Relaxed structures from a DFT study of these cases:
- an O vacancy with added 2 H near the interface of SiO2 on GaN(1-100)
- an O vacancy near the interface of SiO2 on GaN(1-100)

They can include metastable forms and reference structures, such as a clean host or a free molecule. Learned potentials proposed many of the starting structures, and made any amorphous part.

A periodic cell (Ga80H6N80O69Si35, charge -1, net moment 1 μB), relaxed in r2SCAN:
270
Lattice="12.7344 0 0 0 10.3688 0 -0.7418 0.9081 25.2844" pbc="T T T"
N 10.901 4.73 0.383
Ga 10.915 2.757 0.572
Ga 10.94 7.963 0.634
Ga 1.393 8.07 0.646
N 10.86 9.918 0.628
N 1.483 10.059 0.592
Ga 1.414 2.822 0.672
N 7.72 4.636 0.693
N 1.408 4.773 0.656
N 4.592 4.867 0.671
Ga 7.742 8.042 0.668
Ga 4.607 2.908 0.806
Ga 4.556 8.094 0.82
N 4.635 10.045 0.81
Ga 7.743 2.721 0.927
N 7.71 10.011 0.876
Ga 12.529 0.262 1.484
N 12.519 2.21 1.548
Ga 9.351 5.385 1.531
Ga 12.488 5.443 1.456
Ga 2.969 5.501 1.607
N 9.344 7.333 1.589
N 12.54 7.394 1.581
Ga 9.356 0.234 1.707
Ga 3 0.307 1.689
N 9.417 2.177 1.699
N 2.991 2.255 1.666
Ga 6.189 5.451 1.674
N 2.927 7.443 1.674
N 6.174 7.394 1.669
Ga 6.164 0.288 1.824
N 6.128 2.224 1.818
N 12.505 4.793 3.324
Ga 12.513 2.834 3.396
N 2.97 4.817 3.43
N 9.351 4.783 3.391
Ga 9.35 7.982 3.43
Ga 12.524 8.018 3.412
N 12.53 9.981 3.35
Ga 9.377 2.833 3.5
Ga 2.969 2.865 3.493
N 6.16 4.808 3.493
Ga 2.943 8.037 3.501
Ga 6.166 8.012 3.509
N 9.354 9.937 3.497
N 2.971 9.992 3.485
Ga 6.157 2.861 3.598
N 6.155 9.959 3.589
Ga 1.347 5.432 4.325
Ga 10.945 5.423 4.321
N 10.946 7.371 4.35
Ga 7.778 0.234 4.433
Ga 10.964 0.23 4.356
Ga 1.352 0.255 4.352
Ga 4.545 0.254 4.442
N 1.357 2.208 4.354
N 4.541 2.205 4.435
N 7.784 2.19 4.424
N 10.964 2.183 4.383
Ga 4.549 5.447 4.391
Ga 7.779 5.427 4.377
N 1.35 7.382 4.383
N 4.547 7.391 4.394
N 7.773 7.369 4.384
Ga 1.357 2.829 6.196
Ga 7.77 2.827 6.25
Ga 10.934 2.824 6.21
N 1.354 4.782 6.171
N 4.556 4.787 6.222
N 7.765 4.777 6.209
N 10.926 4.776 6.167
Ga 1.357 8.01 6.217
Ga 4.548 8.01 6.236
Ga 7.767 8.007 6.218
Ga 10.936 8.005 6.188
N 1.36 9.966 6.186
N 7.762 9.956 6.248
N 10.942 9.957 6.191
Ga 4.551 2.836 6.254
N 4.545 9.961 6.251
N 2.946 2.181 7.119
N 6.164 2.185 7.136
N 12.511 2.179 7.125
Ga 2.943 5.421 7.109
Ga 6.168 5.418 7.12
Ga 9.354 5.412 7.13
Ga 12.501 5.415 7.112
N 2.946 7.369 7.138
N 6.164 7.364 7.103
N 9.361 7.362 7.127
N 12.505 7.363 7.132
Ga 2.941 10.595 7.133
Ga 6.153 10.6 7.131
Ga 9.361 10.596 7.135
Ga 12.517 10.597 7.125
N 9.355 2.181 7.165
Ga -0.245 2.812 8.947
Ga 2.95 2.817 8.938
N 2.942 4.771 8.95
Ga 6.162 8.001 8.931
Ga 6.165 2.82 8.962
Ga 9.335 2.817 9.002
N -0.255 4.763 8.955
N 6.175 4.768 8.96
N 9.343 4.764 8.973
Ga -0.232 7.999 8.968
Ga 2.941 7.985 8.992
Ga 9.362 8.001 8.958
N -0.229 9.949 8.955
N 2.943 9.937 8.957
N 6.151 9.951 8.95
N 9.347 9.956 8.966
N 1.354 2.139 9.818
N 4.56 2.151 9.827
Ga 1.333 5.431 9.845
Ga 4.564 5.423 9.821
N 7.762 7.341 9.829
N 4.585 7.364 9.833
Ga 7.735 10.605 9.849
N 7.732 2.192 9.942
N 10.924 2.178 9.932
Ga 7.764 5.39 9.908
Ga 10.908 5.394 9.929
N 10.933 7.346 9.926
N 1.321 7.37 9.912
Ga 1.363 10.548 9.892
Ga 4.542 10.562 9.856
Ga 10.935 10.587 9.889
Ga 1.327 2.799 11.587
Ga 4.57 2.787 11.62
N 4.58 4.721 11.641
Ga 7.764 8.012 11.613
N 1.302 4.737 11.667
Ga 4.539 7.985 11.698
N 1.364 9.925 11.73
N 4.53 9.947 11.681
N 10.936 9.929 11.709
N 7.719 9.961 11.653
Ga 7.706 2.822 11.794
Ga 10.919 2.825 11.76
N 7.777 4.761 11.777
N 10.876 4.771 11.796
Ga 1.379 7.97 11.822
Ga 10.945 7.977 11.75
Ga 2.954 5.426 12.38
N 2.987 7.242 12.429
N 2.936 2.204 12.488
N -0.187 2.116 12.631
N 9.322 2.125 12.64
Ga 6.137 5.386 12.609
N 6.22 7.332 12.556
N 9.309 7.391 12.637
Ga 6.124 10.528 12.623
Ga 9.315 10.557 12.579
N 6.08 2.131 12.743
Ga -0.24 5.369 12.698
Ga -0.219 10.5 12.684
Ga 2.959 10.526 12.69
Ga 9.316 5.412 12.821
N -0.251 7.307 12.88
H 9.347 2.406 13.623
H 2.834 4.416 13.952
Si 2.875 2.869 14.065
Si 0.001 2.786 14.231
O -0.202 4.37 14.234
O 6.046 4.45 14.175
Si 6.343 7.975 14.195
Si 9.221 8.149 14.24
O 6.097 9.552 14.159
O 9.195 9.747 14.184
H 2.979 10.296 14.204
Si 5.781 2.887 14.322
O -0.234 9.59 14.279
H 2.679 8.047 14.533
Si 12.171 8.037 14.507
O 9.363 4.957 14.616
O 1.513 2.448 14.788
O 4.24 2.588 14.823
O 7.803 7.595 14.845
O 5.165 7.12 14.89
O 10.615 7.699 14.926
O 11.687 1.934 15.109
Si 3.738 7.658 15.426
O 6.588 2.158 15.487
O 0.2 7.389 15.794
Si 9.309 4.673 16.201
O 4.157 9.014 16.219
O 3.187 6.417 16.318
O 10.382 3.536 16.637
Si 11.385 2.299 16.65
O 7.871 4.073 16.657
Si 7.264 2.605 16.878
O 8.33 1.421 17.045
O 9.583 5.884 17.245
O 0.044 2.735 17.337
Si 0.151 7.597 17.415
O 10.817 1.018 17.47
O 0.543 9.153 17.653
Si 4.038 9.256 17.784
Si 2.87 6.474 17.899
O 2.889 10.376 18.017
O 1.266 6.613 18.082
Si 9.367 1.072 18.2
O 6.348 2.638 18.197
O 11.482 7.325 18.161
O 3.637 7.809 18.432
O 5.416 9.712 18.467
O 3.47 5.159 18.599
Si 10.11 6.58 18.6
Si 1.453 10.002 18.676
Si 0.407 2.506 18.895
O 8.934 10.089 18.904
O 8.939 7.573 19.112
O 0.701 0.951 19.174
O 1.678 3.39 19.221
O 9.394 2.28 19.286
O 4.192 2.735 19.509
Si 3.12 3.925 19.588
Si 5.776 2.48 19.692
O 11.919 3.001 19.809
O 10.414 5.648 19.916
Si 8.594 8.908 19.939
O 1.798 9.059 19.914
Si 5.703 9.835 20.064
O 6.031 1.024 20.338
Si 10.541 2.441 20.427
O 7.032 8.964 20.396
O 6.444 3.507 20.744
O 4.356 9.39 20.871
O 10.846 0.954 20.957
O 3.112 7.077 20.986
Si 2.894 8.669 21.023
O 3.119 4.463 21.102
O 8.128 5.468 21.149
O 9.543 9.051 21.243
Si 9.723 5.149 21.307
O 5.394 5.84 21.27
O 9.986 3.55 21.456
Si 6.676 4.875 21.557
Si 3.806 5.803 21.653
O -0.621 9.022 21.777
Si 10.773 9.946 21.809
O 2.091 9.052 22.348
O 10.34 5.808 22.682
Si 0.58 9.279 22.866
O 0.346 10.881 23.125
O 6.708 4.72 23.17
O 3.446 5.782 23.23
O 10.573 10.462 23.315
O 2.653 0.945 23.822
O 8.233 11.07 23.795
O 8.266 6.645 23.93
O 5.445 11.114 23.861
Si 9.874 6.503 24.087
O 5.626 6.849 24.127
O 0.462 8.42 24.217
Si 9.762 1.067 24.277
Si 1.119 1.319 24.262
O 10.106 2.632 24.335
O 0.794 2.879 24.348
Si 6.902 5.893 24.262
O 10.424 7.969 24.337
Si 4.046 6.656 24.431
H 7.029 8.769 24.441
Si 6.882 1.2 24.523
Si 4.053 1.343 24.491
O 4.106 2.939 24.537
O 3.483 8.136 24.54
O 6.984 2.773 24.639
H 0.704 6.032 24.978

A periodic cell (Ga80H6N80O69Si35, charge +1, net moment 1 μB), relaxed in r2SCAN:
270
Lattice="12.7344 0 0 0 10.3688 0 -0.7418 0.9081 25.2844" pbc="T T T"
N 10.891 4.721 0.401
Ga 1.391 8.063 0.518
N 1.446 10.053 0.529
Ga 10.901 2.749 0.588
N 1.386 4.759 0.637
N 4.563 4.857 0.571
Ga 10.927 7.96 0.648
Ga 1.398 2.807 0.667
N 7.709 4.634 0.675
Ga 7.73 8.041 0.667
N 10.828 9.914 0.666
Ga 4.58 2.892 0.766
Ga 4.543 8.072 0.758
N 4.61 10.027 0.782
Ga 7.721 2.719 0.92
N 7.686 10.013 0.869
Ga 12.514 0.252 1.483
Ga 9.332 5.38 1.539
Ga 12.481 5.439 1.456
N 12.564 7.396 1.539
N 12.508 2.2 1.553
Ga 6.155 5.44 1.629
Ga 2.957 5.49 1.562
N 9.331 7.328 1.598
N 2.908 7.434 1.608
N 6.148 7.383 1.645
Ga 9.323 0.232 1.727
Ga 2.971 0.291 1.655
N 2.975 2.241 1.656
N 9.391 2.175 1.703
Ga 6.131 0.281 1.81
N 6.097 2.222 1.799
N 12.493 4.793 3.326
Ga 12.5 2.829 3.4
N 2.961 4.815 3.399
N 9.333 4.781 3.4
Ga 9.334 7.978 3.444
Ga 12.528 8.014 3.392
N 12.518 9.976 3.352
Ga 9.356 2.83 3.507
Ga 2.957 2.858 3.481
N 6.138 4.807 3.464
Ga 2.928 8.027 3.456
Ga 6.145 8.005 3.493
N 9.33 9.935 3.515
N 2.951 9.984 3.46
Ga 6.133 2.857 3.584
N 6.134 9.955 3.579
Ga 1.343 0.25 4.348
Ga 1.343 5.429 4.316
Ga 10.932 5.423 4.327
Ga 4.524 0.247 4.433
Ga 7.749 0.231 4.442
Ga 10.948 0.224 4.364
N 1.347 2.206 4.359
N 4.524 2.202 4.438
N 7.758 2.19 4.43
N 10.948 2.182 4.391
Ga 4.533 5.444 4.377
Ga 7.752 5.424 4.373
N 1.349 7.379 4.377
N 4.525 7.39 4.388
N 7.747 7.368 4.396
N 10.944 7.373 4.353
Ga 1.347 2.829 6.199
Ga 10.92 2.824 6.22
N 1.349 4.785 6.173
N 4.545 4.789 6.219
N 7.743 4.779 6.216
N 10.913 4.779 6.181
Ga 1.354 8.011 6.215
Ga 4.534 8.011 6.235
Ga 7.741 8.005 6.236
Ga 10.925 8.004 6.202
N 1.353 9.967 6.192
N 10.927 9.958 6.208
Ga 4.538 2.835 6.256
Ga 7.75 2.826 6.257
N 4.532 9.962 6.254
N 7.739 9.956 6.265
N 2.934 2.185 7.137
N 12.502 2.182 7.14
Ga 2.937 5.422 7.114
Ga 6.149 5.418 7.135
Ga 9.335 5.413 7.141
Ga 12.495 5.416 7.116
Ga 2.933 10.598 7.141
Ga 12.508 10.597 7.13
N 6.146 2.187 7.159
N 9.339 2.184 7.181
N 2.94 7.373 7.168
N 6.135 7.369 7.151
N 9.339 7.367 7.155
N 12.506 7.366 7.153
Ga 6.134 10.598 7.152
Ga 9.342 10.596 7.151
Ga -0.252 2.82 8.96
Ga 2.943 2.822 8.953
Ga 6.155 2.825 8.982
Ga 9.322 2.82 9.018
N -0.255 4.773 8.973
N 2.941 4.78 8.966
N 6.159 4.778 8.992
N 9.324 4.772 8.998
Ga -0.232 8.002 8.986
Ga 2.942 8.003 9.012
Ga 6.135 8.004 8.984
Ga 9.332 8.005 8.99
N -0.23 9.952 8.971
N 2.942 9.95 8.983
N 6.131 9.954 8.986
N 9.326 9.961 8.998
N 1.346 2.158 9.854
N 4.548 2.165 9.866
Ga 1.335 5.423 9.86
Ga 4.551 5.423 9.854
Ga 7.749 5.4 9.941
Ga 10.9 5.401 9.937
N 7.728 7.354 9.914
N 10.925 7.354 9.941
Ga 1.355 10.568 9.901
Ga 4.535 10.575 9.895
Ga 7.716 10.605 9.891
Ga 10.928 10.596 9.898
N 7.72 2.197 9.972
N 10.919 2.187 9.954
N 1.343 7.369 9.973
N 4.549 7.372 9.956
Ga 1.323 2.808 11.626
Ga 4.565 2.807 11.649
N 1.32 4.762 11.704
N 4.561 4.763 11.697
Ga 7.731 8.013 11.712
N 1.36 9.946 11.749
N 10.937 9.947 11.727
N 4.531 9.963 11.745
N 7.694 9.964 11.718
Ga 7.704 2.84 11.813
Ga 10.917 2.838 11.78
N 7.765 4.786 11.83
N 10.879 4.784 11.813
Ga 1.313 8.008 11.819
Ga 4.574 8.024 11.791
Ga 10.925 7.997 11.753
N 2.936 2.204 12.543
Ga 2.942 5.374 12.501
Ga 9.315 10.581 12.592
N -0.191 2.137 12.696
N 9.318 2.146 12.66
Ga -0.249 5.378 12.714
Ga 6.136 5.396 12.678
N 2.952 7.295 12.667
N 9.315 7.412 12.69
Ga -0.228 10.525 12.71
Ga 2.943 10.54 12.725
Ga 6.121 10.551 12.705
N 6.073 2.161 12.775
Ga 9.331 5.426 12.85
N 6.169 7.347 12.777
N -0.25 7.322 12.879
H 9.338 2.425 13.643
H 2.929 7.559 13.653
H 2.881 4.414 14.012
Si 2.899 2.851 14.124
O 9.277 9.797 14.214
H 2.946 10.181 14.226
Si 0.026 2.821 14.288
O -0.161 4.407 14.269
O 5.976 4.48 14.252
Si 9.294 8.201 14.28
O -0.168 9.598 14.301
O 6.065 9.601 14.282
Si 5.783 2.899 14.355
Si 6.409 8.045 14.395
Si 12.215 8.048 14.502
O 9.46 4.946 14.635
O 1.536 2.484 14.858
O 4.258 2.552 14.886
O 7.903 7.684 14.941
O 10.678 7.727 14.966
O 11.793 1.985 15.261
O 6.643 2.162 15.473
O 5.472 7.244 15.455
O 0.288 7.348 15.742
O 3.06 6.221 15.953
Si 9.408 4.688 16.221
Si 4.23 7.295 16.42
O 7.989 4.033 16.64
O 3.733 8.843 16.558
O 10.552 3.652 16.75
Si 11.497 2.371 16.795
Si 7.306 2.611 16.867
O 8.305 1.379 17.101
O 9.575 5.926 17.246
Si 0.223 7.463 17.36
O 10.845 1.092 17.546
O 2.532 10.9 17.55
O 0.138 2.686 17.615
Si 2.8 5.857 17.56
O 0.546 9.029 17.675
Si 3.703 9.8 17.832
O 1.386 6.504 17.99
O 4.16 6.742 17.975
O 6.31 2.744 18.128
O 2.982 4.353 18.059
O 11.599 7.167 18.146
Si 9.382 1.101 18.24
Si 1.363 10.137 18.433
O 5.131 10.021 18.476
Si 10.175 6.537 18.608
O 9.065 10.087 18.935
O 9.06 7.582 19.117
Si 0.336 2.344 19.191
O 2.668 9.249 19.188
O 0.493 0.711 19.35
O 9.328 2.333 19.298
Si 3.069 3.655 19.535
O 4.263 2.586 19.63
Si 5.885 2.554 19.667
O 1.685 2.921 19.795
O 10.469 5.607 19.925
Si 8.614 8.896 19.905
O 11.838 2.912 20.015
Si 5.778 9.99 20.007
O 6.992 8.944 20.104
O 6.324 1.108 20.258
Si 10.379 2.452 20.533
O 6.502 3.642 20.666
O 3.238 4.748 20.681
O 3.283 7.292 20.81
Si 3.099 8.861 20.82
O 4.519 9.614 20.972
O 10.567 0.965 21.079
O 8.176 5.625 21.132
O 5.508 5.995 21.199
Si 9.737 5.203 21.33
O 9.37 9.031 21.332
O 9.836 3.592 21.515
Si 6.743 4.988 21.518
Si 3.914 5.963 21.464
O 11.984 9.081 21.696
O 1.858 9.309 21.68
Si 10.609 9.931 21.876
O 10.382 5.831 22.697
Si 0.534 9.415 22.656
O 3.477 5.865 23.02
O 0.316 10.998 22.989
O 6.75 4.751 23.116
O 10.561 10.397 23.409
O 2.628 0.871 23.777
O 5.43 11.105 23.842
O 8.221 11.088 23.797
O 8.289 6.659 23.942
O 0.656 8.552 24
Si 9.894 6.5 24.111
O 5.631 6.838 24.085
Si 1.099 1.328 24.206
Si 6.918 5.9 24.246
Si 9.743 1.059 24.319
O 0.825 2.895 24.329
Si 4.039 6.652 24.323
O 10.113 2.618 24.35
O 10.487 7.949 24.364
O 3.486 8.142 24.44
H 7.033 8.763 24.439
Si 6.858 1.208 24.517
Si 4.02 1.311 24.46
O 4.037 2.909 24.497
O 6.934 2.785 24.623
H 0.672 5.986 24.95

A periodic cell (Ga80H6N80O69Si35, charge +2), relaxed in r2SCAN:
270
Lattice="12.7344 0 0 0 10.3688 0 -0.7418 0.9081 25.2844" pbc="T T T"
N 10.893 4.718 0.411
Ga 1.394 8.061 0.518
N 1.447 10.051 0.539
Ga 10.903 2.746 0.59
N 1.388 4.756 0.646
N 4.563 4.856 0.583
Ga 10.93 7.958 0.647
Ga 1.4 2.805 0.672
N 7.71 4.631 0.686
Ga 7.732 8.039 0.668
N 10.832 9.911 0.668
Ga 4.581 2.89 0.769
Ga 4.545 8.073 0.766
N 4.61 10.025 0.792
Ga 7.722 2.716 0.922
N 7.688 10.011 0.876
Ga 12.515 0.249 1.482
Ga 9.333 5.377 1.539
Ga 12.481 5.437 1.457
N 12.566 7.393 1.546
N 12.51 2.197 1.561
Ga 6.158 5.437 1.631
Ga 2.959 5.488 1.566
N 9.334 7.325 1.603
N 2.908 7.432 1.617
Ga 9.325 0.229 1.724
Ga 2.972 0.288 1.657
N 2.976 2.239 1.665
N 9.393 2.172 1.708
N 6.151 7.381 1.653
Ga 6.133 0.279 1.811
N 6.098 2.22 1.806
N 12.495 4.791 3.334
Ga 12.502 2.827 3.402
N 2.962 4.813 3.408
N 9.335 4.779 3.407
Ga 9.336 7.976 3.442
Ga 12.53 8.011 3.393
N 12.519 9.974 3.359
Ga 9.358 2.828 3.507
Ga 2.958 2.856 3.483
N 6.14 4.805 3.472
Ga 2.929 8.025 3.458
Ga 6.148 8.003 3.495
N 9.332 9.932 3.518
N 2.953 9.982 3.467
Ga 6.135 2.855 3.585
N 6.136 9.953 3.586
Ga 1.344 0.248 4.348
Ga 1.343 5.427 4.317
Ga 10.933 5.42 4.329
Ga 4.526 0.245 4.432
Ga 7.753 0.229 4.439
Ga 10.948 0.223 4.361
N 1.348 2.204 4.367
N 4.525 2.199 4.445
N 7.76 2.188 4.436
N 10.949 2.18 4.398
Ga 4.536 5.442 4.378
Ga 7.754 5.422 4.374
N 1.35 7.377 4.383
N 4.527 7.388 4.394
N 7.75 7.366 4.401
N 10.946 7.37 4.358
Ga 1.349 2.828 6.202
Ga 10.921 2.822 6.221
N 1.35 4.783 6.178
N 4.546 4.787 6.224
N 7.745 4.778 6.222
N 10.914 4.778 6.187
Ga 1.355 8.007 6.215
Ga 4.536 8.007 6.234
Ga 7.744 8.002 6.235
Ga 10.926 8 6.201
N 1.354 9.964 6.198
N 10.926 9.955 6.209
Ga 4.539 2.834 6.258
Ga 7.752 2.825 6.258
N 4.534 9.959 6.259
N 7.744 9.954 6.266
N 2.936 2.181 7.144
N 12.503 2.18 7.146
Ga 2.938 5.419 7.116
Ga 6.15 5.415 7.138
Ga 9.337 5.411 7.143
Ga 12.497 5.412 7.12
N 6.139 7.366 7.15
Ga 2.934 10.597 7.137
Ga 6.141 10.598 7.141
Ga 9.344 10.594 7.15
Ga 12.505 10.596 7.122
N 6.148 2.185 7.163
N 9.34 2.182 7.186
N 2.941 7.372 7.17
N 9.342 7.365 7.16
N 12.506 7.363 7.153
Ga -0.252 2.823 8.963
Ga 2.943 2.819 8.957
Ga 6.156 2.828 8.983
Ga 9.324 2.82 9.02
N -0.251 4.773 8.976
N 2.942 4.773 8.962
N 6.157 4.778 8.994
N 9.326 4.771 9.001
Ga -0.233 7.99 8.984
Ga 2.943 7.995 9.011
Ga 6.139 7.993 8.98
Ga 9.334 8.001 8.992
N -0.24 9.944 8.965
N 6.144 9.947 8.977
N 2.943 9.95 8.991
N 9.328 9.958 8.999
N 1.344 2.157 9.864
N 4.552 2.164 9.875
Ga 1.349 5.412 9.879
Ga 4.54 5.413 9.871
Ga 7.748 5.395 9.943
Ga 10.905 5.395 9.941
N 4.553 7.365 9.939
N 7.73 7.351 9.914
N 10.926 7.35 9.944
Ga 1.333 10.574 9.864
Ga 4.56 10.58 9.857
Ga 7.722 10.604 9.889
Ga 10.925 10.594 9.899
N 7.72 2.195 9.973
N 10.92 2.184 9.956
N 1.342 7.363 9.96
Ga 1.323 2.849 11.637
Ga 4.565 2.847 11.659
N 1.334 4.774 11.702
N 4.548 4.775 11.693
Ga 7.731 8.002 11.714
N 1.324 9.897 11.734
N 4.572 9.915 11.727
N 10.938 9.937 11.726
N 7.697 9.958 11.712
Ga 7.704 2.841 11.817
Ga 10.92 2.837 11.783
N 7.765 4.783 11.828
N 10.882 4.781 11.813
Ga 1.317 7.942 11.817
Ga 4.574 7.96 11.784
Ga 10.926 7.983 11.76
Ga 2.946 10.553 12.385
N 2.935 2.14 12.474
N 2.956 7.298 12.645
Ga 9.317 10.579 12.588
N -0.185 2.129 12.688
N 9.319 2.141 12.656
Ga 2.945 5.305 12.709
Ga -0.231 5.358 12.719
Ga 6.123 5.381 12.676
N 9.314 7.408 12.687
Ga -0.247 10.525 12.718
Ga 6.145 10.555 12.71
N 6.067 2.156 12.771
N 6.173 7.336 12.772
Ga 9.332 5.421 12.853
N -0.252 7.309 12.878
H 9.341 2.412 13.642
H 2.939 7.557 13.633
H 2.917 4.716 14.118
Si 2.91 2.017 14.185
O 9.27 9.8 14.206
Si 0.034 2.811 14.287
O -0.169 4.389 14.27
O 5.994 4.471 14.25
Si 9.291 8.203 14.278
O -0.117 9.586 14.292
O 6.027 9.593 14.268
H 2.955 10.796 14.266
Si 5.767 2.9 14.357
Si 6.395 8.038 14.394
Si 12.227 8.041 14.508
O 9.459 4.956 14.631
O 1.535 2.435 14.84
O 4.239 2.539 14.855
O 7.895 7.694 14.932
O 10.682 7.744 14.954
O 11.786 1.974 15.246
O 6.617 2.163 15.482
O 5.457 7.249 15.452
O 0.28 7.35 15.757
O 3.029 6.309 15.993
Si 9.405 4.687 16.22
Si 4.227 7.344 16.437
O 3.766 8.909 16.54
O 7.98 4.038 16.623
O 10.542 3.64 16.731
Si 11.489 2.36 16.784
Si 7.303 2.614 16.868
O 8.309 1.386 17.082
O 9.585 5.924 17.243
Si 0.215 7.485 17.378
O 10.841 1.082 17.537
O 0.134 2.679 17.594
Si 2.798 5.918 17.592
O 2.536 10.922 17.55
O 0.548 9.056 17.663
Si 3.711 9.826 17.848
O 1.373 6.539 18.032
O 4.16 6.816 18
O 6.322 2.744 18.138
O 3.004 4.413 18.078
Si 9.376 1.098 18.231
O 11.581 7.205 18.151
Si 1.364 10.157 18.436
O 5.137 10.043 18.494
Si 10.165 6.548 18.61
O 9.047 10.087 18.925
O 9.036 7.581 19.11
Si 0.334 2.363 19.178
O 2.67 9.267 19.187
O 9.323 2.33 19.289
O 0.5 0.731 19.355
Si 3.073 3.68 19.534
O 4.256 2.596 19.612
Si 5.878 2.564 19.674
O 1.677 2.959 19.77
O 10.465 5.621 19.927
Si 8.605 8.898 19.904
O 11.829 2.925 19.994
Si 5.776 10.004 20.029
O 6.986 8.956 20.123
O 6.314 1.124 20.284
Si 10.377 2.455 20.522
O 6.485 3.662 20.668
O 3.253 4.74 20.709
O 3.27 7.293 20.814
Si 3.095 8.863 20.823
O 4.512 9.618 20.984
O 10.574 0.971 21.075
O 8.174 5.633 21.143
O 5.509 6.02 21.219
Si 9.735 5.206 21.33
O 9.374 9.033 21.322
O 9.833 3.594 21.507
Si 6.738 5.002 21.524
Si 3.913 5.971 21.474
O 11.985 9.081 21.697
O 1.856 9.314 21.684
Si 10.611 9.935 21.868
O 10.38 5.825 22.704
Si 0.532 9.414 22.658
O 3.477 5.873 23.032
O 0.312 10.996 22.999
O 6.746 4.757 23.124
O 10.557 10.394 23.405
O 2.626 0.865 23.789
O 8.221 11.086 23.805
O 5.429 11.1 23.852
O 8.292 6.662 23.962
O 0.656 8.55 24.005
Si 9.897 6.497 24.114
O 5.633 6.844 24.11
Si 1.098 1.325 24.21
Si 9.745 1.057 24.316
O 0.826 2.892 24.339
Si 6.918 5.902 24.254
Si 4.039 6.655 24.332
O 10.117 2.615 24.357
O 10.497 7.942 24.373
H 7.039 8.764 24.442
Si 6.858 1.206 24.52
Si 4.02 1.308 24.465
O 4.037 2.905 24.505
O 3.483 8.144 24.454
O 6.932 2.784 24.628
H 0.675 5.982 24.958
